Computed values

compound	symmetry	system	theory	result	observed
PtLa	Fm-3m	(110) facet, 8.4 Å film	sX-LDA	calculated band gap 0.00 eV	bulk PtLa (Cmcm): band gap 0 eV (a metal, no gap)
RuAgCsBr6	P312	-	HSE06 hybrid DFT	net magnetic moment 0.22 μB/atom	-